DFT results

In3Ga3P2SbAs3 (space group P1)
functional: BEEF-vdW
remark: doubtful: it includes the strain energy of another functional's geometry
mixing enthalpy with respect to C222 In₃Ga₃P₂Sb₄ and C222 In₃Ga₃P₂As₄: 8.019 meV/atom

In₃Ga₃P₂Sb₂As₂ (space group #5)
functional: BEEF-vdW
remark: doubtful: it includes the strain energy of another functional's geometry
mixing enthalpy with respect to C222 In₃Ga₃P₂Sb₄ and C222 In₃Ga₃P₂As₄: 7.050 meV/atom